DFT results

Compound, Space group, Case, Theory, Remark, Result
Ge1 Rh1 Se6 Sn1 V1, -, 2D slab, optB86b-vdW, doubtful, ionization potential (IP) 4.57 eV
F1 Mo1 Sb1, "P-6m2, No. 187", in the unit cell of MoAsF, rVV10, -, net magnetization 0.16 μ_B/atom